First-principles data

[GGA-PBEsol] SrBaHfVO6 (space group F-43m, No. 216), ferromagnetic (111) sheets with alternating magnetization: volume = 12.7 Å³ per atom
[GGA-PBEsol] V7Cr6 (space group R-3m, No. 166): theoretical band gap = 0.00 eV
[MACE-MPA-0 (machine-learned potential)] ZrSn3S4Te4 (space group C2, No. 5): volume = 29.5 Å³ per atom
[rVV10] InTe2 (space group P-3m1, No. 164): density = 6.411 g/cm³, mean distance to the nearest neighbour = 3.060 Å, lattice constant a = 4.440 Å, lattice constant c = 5.614 Å, shortest distance from In to another atom = 3.060 Å
[GGA-PBEsol] Pd4NiCuSn2 (space group Pmmm, No. 47), [010]–[001] shear strain: +3%: density of states within about 0.2 eV of the Fermi level = 0.395 states/eV per atom, energy relative to the unstrained cell = 3.241 meV/atom, shear stress = 2.325 GPa
[GLLB-SC] orthorhombic CdP2, (100) biaxial strain, ε = +2%: hole mass (harmonic mean over directions) = 0.583 m_e
[HSE] cubic In2Ge2O7, uniaxial [110] strain of +2.4%, laterally clamped: theoretical smallest direct gap = 2.910 eV, energy relative to the unstrained cell = 5.702 meV/atom, uniaxial stress, positive in tension = 7.510 GPa [observed: unstrained In2Ge2O7 (C2/m): band gap 4.43 eV]
[HSE] In3Ga4SbAs6 (space group Cm), +2% biaxial strain in the (001) plane: theoretical band gap = 0.21 eV